First-principles data

r2SCAN shifted to the HSE06 gap predicts that ABW-type RbAlSiO4 has a zero-frequency electronic refractive index of 1.53, an electronic contribution to the dielectric constant of 2.36, a real part of the complex refractive index at 589 nm of 1.54, a long-wavelength birefringence of 0.005, a birefringence at 589 nm of 0.005 and an Abbe no. of 76. When it is measured, the refractive index is 1.53 (at 589 nm, in the basal plane). r2SCAN+rVV10 shifted to the HSE06 gap gives RbAuThTe3 [Cmcm] a zero-frequency electronic refractive index of 2.83, an electronic contribution to the dielectric constant of 7.98, a real part of the complex refractive index at 589 nm of 3.35, a long-wavelength birefringence of 0.253, a birefringence at 589 nm of 0.317 and a threshold energy for direct absorption of 1 per micrometer of 2.01 eV. r2SCAN+rVV10 shifted to the HSE06 gap predicts that PaOTeBr [R3m] has a zero-frequency electronic refractive index of 3.32, an electronic contribution to the dielectric constant of 11.0, a real part of the complex refractive index at 589 nm of 3.42, a long-wavelength birefringence of 0.379, a birefringence at 589 nm of 0.506 and a threshold energy for direct absorption of 1 per micrometer of 0.90 eV. r2SCAN shifted to the HSE06 gap gives cobaltite (CoAsS) a zero-frequency electronic refractive index of 3.95, an electronic contribution to the dielectric constant of 15.6, a real part of the complex refractive index at 589 nm of 5.01, a long-wavelength birefringence of 0.010, a birefringence at 589 nm of 0.078 and a threshold energy for direct absorption of 1 per micrometer of 2.13 eV.